Calculated properties

According to r2SCAN meta-GGA, tetragonal CeSbN (P4/nmm) has a net magnetic moment μ of 0.00 Bohr magnetons per atom.